First-principles data

compound; system; theory; remark; result
amorphous HfO₂ surface bearing 6.7 OH groups per nm²; "H2O adsorbed on a full inhibitor layer of HCOOH (bound by HCOOH + OH* → CHO2* + H2O; 6.7 per nm²), 1.19 nm² cell"; transition-state theory on r2SCAN+rVV10; "this method missed its lab check on layers' densities and losses; one patch of a glass that a learned potential made"; "activation energy of non-dissociative desorption at 250 °C (Arrhenius) 0.67 eV; log10 of the pre-exponential factor for molecular desorption in s⁻¹ at 250 °C 16.6; common logarithm of k_des in s⁻¹ for the molecularly adsorbed species leaving intact at 150 °C 8.5; common logarithm of k_des in s⁻¹ for the molecularly adsorbed species leaving intact at 250 °C 10.1; common logarithm of k_des in s⁻¹ for the molecularly adsorbed species leaving intact at 350 °C 11.1; common logarithm of k_des in s⁻¹ for the molecularly adsorbed species leaving intact at 450 °C 11.8"
TiN(111) with a full layer of O in the places of the next N, and H on one O in three, carrying the product of O-H* + MoOF₄ → O-MoOF₃* + HF; reaction MoOF3* + H2 → MoHF3(OH)*, 0.93 nm² cell; r2SCAN+rVV10; -; "dTS(H–O) of the bond formed in the reaction 1.16 Å; dTS(Mo–H) of the bond formed in the reaction 1.82 Å; H-H distance at the transition state, for a bond that the reaction breaks 1.16 Å; lower bound on the saddle-point imaginary frequency 1288 cm^-1"
amorphous SiO2 with 4.1 OH per nm²; "reaction O-H* + Hf(NMe2)4 → O-Hf(NMe2)3* + HNMe2 (Hf(NMe2)4 = tetrakis(dimethylamido)hafnium) at a full inhibitor layer of octylphosphonic acid (bound by OctPO3H2 + OH* → PC8H18O3* + H2O; 4.1 per nm²), less one molecule per cell,, 1.45 nm² cell, gas at 10 Pa"; transition-state theory on ωB97M-V//r2SCAN+rVV10; "not checked against measurements; an unconfirmed saddle; one patch of a glass that a learned potential made; the reference layer relaxed to a lower form; the separated products may be too high; the slab has a lower form; with estimated vibrations"; "log10 of the site-normalized net reaction rate in s⁻¹ at 150 °C, with competing channels neglected -4.2; log10 of the site-normalized net reaction rate in s⁻¹ at 250 °C, with competing channels neglected -4.0; log10 of the site-normalized net reaction rate in s⁻¹ at 350 °C, with competing channels neglected -3.8"
bare Ru(0001) slab; "reaction Hf(NMe2)4 → C8H23HfN4* + H* (by C-H scission; Hf(NMe2)4 = tetrakis(dimethylamido)hafnium) at a full inhibitor layer of phenol (bound by phenol → C6H5O* + ½ H2; 2.5 per nm²), less one molecule per cell,, 1.57 nm² cell, gas at 10 Pa"; transition-state theory on r2SCAN+rVV10; "not checked against measurements; an unconfirmed saddle; with estimated vibrations"; "Arrhenius activation energy for reaction from the adsorbed state (250 °C) 0.39 eV; log10 of the pre-exponential factor for the reaction from the adsorbed state in s⁻¹ at 250 °C 8.6; log10 of the rate constant from the adsorbed state in s⁻¹ at 250 °C 4.9; common logarithm of the rate coefficient for the reverse process (per second) at 250 °C 4.0; log10 of the reactive sticking probability at 250 °C -4.3"
bare W(110) slab; "tetrakis(dimethylamido)hafnium adsorbed on a full inhibitor layer of 1-hexene (bound by BuCHCH2 → C6H11* + ½ H2; 3.4 per nm²), 1.48 nm² cell"; r2SCAN+rVV10; -; "minimum interatomic distance between N of the adsorbed molecule and H of the inhibitor layer 2.54 Å; height of the precursor's Hf relative to the undisturbed layer's topmost non-H atom 1.0 Å; q_Bader of the adsorbed molecule 0.02 e"
bare Mo(110) slab; "reaction [C5H4N]* + MoF6 → F* + [C5H4N]MoF5* at a full inhibitor layer of pyridine (bound by pyridine → C5H4N* + ½ H2; 4.6 per nm²), 1.54 nm² cell"; rev-vdW-DF2//r2SCAN+rVV10; not checked against measurements; energy of the adsorbed products relative to the separated reactants -1.04 eV
bare Cu(111) slab; "reaction [C6H6N]* + Ta(NtBu)(NMe2)3 → NMe2* + [C6H6N]Ta(NtBu)(NMe2)2 (Ta(NtBu)(NMe2)3 = (tert-butylimido)tris(dimethylamido)tantalum) at a full inhibitor layer of aniline (bound by aniline → C6H6N* + ½ H2; 5.4 per nm²), 1.48 nm² cell, gas at 10 Pa"; transition-state theory on rev-vdW-DF2//r2SCAN+rVV10; "not checked against measurements; a surface atom is drawn up, over an unknown barrier; an inhibitor lifts off the surface, over an unknown barrier; from a constrained structure, not a true saddle; the products lie above the transition state; with estimated vibrations"; "log10 of the site-normalized net reaction rate in s⁻¹ at 150 °C, with competing channels neglected -17.2; log10 of the site-normalized net reaction rate in s⁻¹ at 250 °C, with competing channels neglected -14.6; log10 of the site-normalized net reaction rate in s⁻¹ at 350 °C, with competing channels neglected -13.0"